WMoSeTe₃ in P3m1, trigonal, neutral vacant Se site (Va(Se)), 24-atom host supercell; rev-vdW-DF2; mean outward shift of the defect site's first shell of neighbours -0.018 Å; largest shift of a host atom 0.038 Å